Calculated properties

When an O atom (bonded to 1 Ga and 3 Zn; 3.85 Å from the defect) at an O vacancy holding two H (charge +2; as one H on metal and a hydroxyl; the missing O was bonded to 2 In and 1 Ga; nearest metals Ga at 1.7 Å, In at 2.0 Å, In at 2.4 Å, Ga at 3.3 Å and Zn at 3.8 Å) in amorphous InGaZnO4 with a low mass density of 4.75 g cm⁻³ is calculated with r2SCAN meta-GGA (remark: such values missed their lab check; a learned potential made the glass), the ¹⁷O quadrupolar coupling constant C_Q is -3.18 MHz and the electric field gradient asymmetry parameter is 0.20.
We ran RPBE//r²SCAN+rVV10 on trimethoxy(propyl)silane adsorbed on H/O/TiN(111) with a full O layer on the next-layer N sites and an H:O ratio of 1:3, H sitting on O (0.93 nm² cell) (remark: not checked against measurements; includes a surface proton's move) and found that its energy of molecular adsorption, with negative values meaning bound is 0.06 eV.
We ran r²SCAN+rVV10 on the band of the O-C stretch of CH3 bonded to O (mixed with the bend of OH bonded to two Al and Hf; one mode per cell) at the reacting site after the step O-H* + Hf(MeCp)2Me(OMe) → O-Hf(MeCp)2(OMe)* + CH4 on hydroxylated (0001) surface of α-Al2O3 at a bridging OH coverage of 15.3 nm⁻² (1.4 nm² cell) (remark: the product may have lower forms) and found that its bond length averaged over the stretching bonds is 1.395 Å, its Cartesian interatomic force constant along the bond is 22.6 eV/Å² and its share of the assigned vibration in the band is 52 %.
We ran r²SCAN+rVV10 on F2 adsorption on NH2- and H-covered Si(100)-2×1, one NH2 and one H per dimer, all NH2 on the same side of the row (coverage 0.85 per nm², reacted: split into 2 × F (on Si), 1 F-F bond opened) and found that its adsorption-induced change in vacuum level, ΔE_vac is 0.10 eV.
When an O atom (bonded to 3 Ga; 3.75 Å from the defect) at an O vacancy holding one H (charge -1; as H on metal; the missing O was bonded to 3 Ga; nearest metals Ga at 1.7 Å, Ga at 1.9 Å, Ga at 2.2 Å, Ga at 2.7 Å and Ga at 3.2 Å) in amorphous Ga2O3 is calculated with HSE06 on r²SCAN geometries (remark: such values missed their lab check; a learned potential made the glass; metals trap two of the electrons, and in HSE06 such forms are almost never as stable as charge +1), the ¹⁷O quadrupolar coupling constant C_Q is 3.54 MHz.
We ran LC-ωPBE-D3(BJ)/SMD//B3LYP-D4 with no outer waters on the aqueous conversion of [CdF(H2O)5]⁺ (octahedral, singlet) to [CdF(H2O)6]⁺ (pentagonal bipyramidal, singlet) (balanced by liquid water) (remark: not checked against measurements) and found that its change in standard Gibbs free energy at 25 °C is 25.7 kJ mol⁻¹.
We ran ωB97M-V//ωB97X-D3(BJ) on gaseous AlCl2(NEt2) (name: dichloro(diethylamido)aluminium) and found that its Al-centred 3s character of the orbital holding the additional electron in the structurally relaxed anion is 32 %, its Al-centred 3p character of the orbital holding the additional electron in the structurally relaxed anion is 32 %, its Cl-centred 3p character of the orbital holding the additional electron in the structurally relaxed anion is 14 %, its N-centred 2p character of the orbital holding the additional electron in the structurally relaxed anion is 8 %, its excess-electron MO fraction outside the free atoms' occupied AO shells (optimized anion) is 8 % and its root-mean-square radius of the excess electron's orbital at the optimized anion geometry is 2.1 Å.
We ran rev-vdW-DF2 on the SiHBr(a) → SiH(a) + Br(a) step on the C49-TiSi2(021) slab terminated by Si (bulk cell with a < c < b) (remark: this method missed its lab check) and found that its activation energy from the adsorbed reactant is 0.13 eV.
When an O atom (bonded to 4 In; 3.14 Å from the defect) at interstitial H (charge +1; as a hydroxyl; nearest metals In at 2.5 Å, In at 2.6 Å, In at 2.9 Å, In at 3.1 Å and In at 3.3 Å) in amorphous In2O3 is calculated with r2SCAN meta-GGA (remark: such values missed their lab check; a learned potential made the glass; the structure isn't a minimum in HSE06; the sign means little, as η is near 1), the ¹⁷O quadrupolar coupling constant C_Q is 1.71 MHz and the electric field gradient asymmetry parameter is 0.97.
When Chevrel-phase Mo3S4 (r2SCAN structure) is calculated with r²SCAN + spin-orbit coupling, the resistivity–mean free path product for transport along a, constant-λ approximation is 38.1 ×10⁻¹⁶ Ω m², the ρ₀λ product along c (constant mean free path approximation) is 33.2 ×10⁻¹⁶ Ω m² and the ratio λ/⟨σ⟩ of mean free path to direction-averaged conductivity (constant λ) is 36.3 ×10⁻¹⁶ Ω m².
We ran r2SCAN meta-GGA on wurtzite-type AlN with beryllium substituted on 25% and hafnium on 25% of the cation sites (stress-free, one quasi-random Al24Be12Hf12N48 cell, single domain) (remark: not checked against measurements) and found that its elastic constant C11 is 257 GPa, its elastic constant C12 is 122 GPa, its elastic constant C13 is 118 GPa, its elastic constant C33 is 239 GPa and its elastic constant C44 is 105 GPa.
We ran r2SCAN meta-GGA on an aluminum antisite on the osmium site in OsAl (Pm-3m) and found that its relaxation volume in a 216-site supercell is 2.8 Å³, its d_min(defect–Al) is 2.70 Å and its Bader charge on the Al point-defect atom is 1.03 e.
We ran HSE06 hybrid DFT on F on C's site in 4H-SiC (P63mc) (4H polytype, charge +2, spin 1/2, on the quasi-cubic site of C, about Cs symmetry, nucleus: Si with 4 C at 1.87 to 1.91 Å, 2.88 Å from the atom with the most spin, mean of 2 alike) (remark: this charge is never the stable one) and found that its integrated spin magnetization in the atom's Voronoi volume is 0.016 electrons, its Ns↑ − Ns↓ in the atom's PAW sphere is 0.003 electrons, its site-projected net spin of p character (PAW sphere) is 0.003 electrons and its Nd↑ − Nd↓ in the atom's PAW sphere is 0.003 electrons.
We ran r²SCAN+rVV10 on polar Pca2₁ HfO2 containing Ba on 3.12% of cation sites together with compensating O-site vacancies on 1.56% of O sites ((111) film at 0% biaxial strain, one quasi-random Hf31BaO63 cell, uniform polarization reversal with oxygen crossing the cation planes, through Pbcm) (remark: not checked against measurements) and found that its polarization switching barrier is 158.3 meV per formula unit, its E_reversed − E_initial (dopants fixed in place) is -0.1 meV per formula unit, its Ps along c (ΔP/2) is 64.8 μC cm⁻² and its out-of-plane Ps is 37.7 μC cm⁻².
We ran r²SCAN+rVV10 on a free-standing (-111) slab of monoclinic (P21/c) HfO2 with 10 cation layers (bare) (remark: not checked against measurements) and found that its effective coordination number (ECN) in cation layer 1 from the surface, top and bottom averaged is 5.8, its effective coordination number (ECN) in cation layer 2 from the surface, top and bottom averaged is 6.8, its effective coordination number (ECN) in cation layer 3 from the surface, top and bottom averaged is 6.8, its effective coordination number (ECN) in cation layer 4 from the surface, top and bottom averaged is 6.8 and its effective coordination number (ECN) in cation layer 5 from the surface, top and bottom averaged is 6.8.
When CHNH* → CH* + NH* on Si-terminated tetragonal WSi2(112) is calculated with rev-vdW-DF2 (remark: the surface itself rearranges), the dTS(C-N), breaking bond is 1.82 Å, the imaginary frequency of the transition state (magnitude, rigid slab) is 524 cm^-1, the net charge on the adsorbate at the saddle point (Bader partitioning) is -2.10 e and the change in forward activation energy on including zero-point energy is -0.09 eV.